Simulation summary

An In atom (bonded to 5 O at 2.09 to 2.27 Å) in amorphous InGaZnO_x (In/Ga/Zn molar ratio 2/1/2) (defect-free quenched configuration #1) was studied in LAK on r²SCAN geometries (remark: such values missed their lab check, which had only other elements; a learned potential made the glass), where its indium-115 quadrupolar coupling C_Q equals 294 MHz.
As in an interstitial position (As_{i}) in Si (net spin moment: 0 μB for charge +1, 1 μB for charge 0) was studied in DFT (r2SCAN) (remark: this method missed its lab check), where its E(0/+) - E_VBM equals 0.13 eV and its E_CBM - E(0/+) equals 0.65 eV.